| Crystal | Symmetry | Method | Opposite-spin valence band edge below the VBM [eV] | Width of the fully spin-polarized energy window above the CBM [eV] |
|---|---|---|---|---|
| YTiSi2O7 | C2 | r2SCAN+U | 2.56 | 0.62 |
| RbKNpBr₆ | P3̄1c, no. 163 | r2SCAN+U | 0.22 | 0.79 |
| C₁₄H₁₄CuN₈O₁₂ | P1̄, no. 2 | r2SCAN+rVV10 | 0.14 | 0.42 |
| K₂La₂PaS₆ | C2/m, no. 12 | r2SCAN+rVV10 | 2.29 | 0.08 |
| KMo₅O₁₃ | P2₁, no. 4 | r2SCAN+U | 1.62 | 0.73 |
| Eu₂CmTaO₆ | P2₁/c, no. 14 | DFT-r2SCAN | 2.54 | 0.31 |
| Cs₃LiPa₃Se₈ | R3̄m, no. 166 | r2SCAN+rVV10 | 1.45 | 0.19 |
| CH₃EuO₇S | P4₃, no. 78 | r2SCAN+rVV10 | 0.15 | 3.92 |
| Na₂MnU₂(C₂O₄)₆·4H₂O | P1̄, no. 2 | r2SCAN+U | 1.35 | 0.82 |
| LaMg2MnN4 | Pmn21 | DFT-r2SCAN | 0.99 | 0.59 |
| TlNpBr₅ | C2/c, no. 15 | r2SCAN+U | 0.23 | 0.92 |
| K₁₇Fe₅O₁₆ | Cm, no. 8 | r2SCAN+U | 0.36 | 0.04 |